Calculated properties

[r2SCAN] Ni4VNb in Cmmm (remark: doubtful: the cell and its end members may not have kept one structure): mixing energy relative to NbNi2 and VNi2 in the I4/mmm structure = 20.02 meV per atom
[r2SCAN] Ni8V3Nb in Immm (remark: doubtful: the cell and its end members may not have kept one structure): mixing energy relative to NbNi2 and VNi2 in the I4/mmm structure = 12.69 meV per atom
[r2SCAN] Ni8VNb3 in Immm (remark: doubtful: the cell and its end members may not have kept one structure): mixing energy relative to NbNi2 and VNi2 in the I4/mmm structure = 11.14 meV per atom